Simulation summary

When YGaAl3N5 in Imm2 is calculated with DFT (PBEsol), the V/N is 11.9 Å^3/atom.